Within CCSD(T)//PBE0-D3(BJ), the gas-phase reaction Rh(CO)4 → Rh(CO)3 + CO (remark: not checked against measurements) is found to have a BDE at 298 K of 84.3 kJ mol⁻¹.